Calculated properties

crystal	symmetry	case	method	elastic strain energy [meV/atom]	uniaxial tensile stress (negative in compression) [GPa]
HfSiO4	I41/amd, No. 141	uniaxial [100] strain of +2.4%	PET-MAD-S 1.6 (machine-learned potential)	7.092	8.482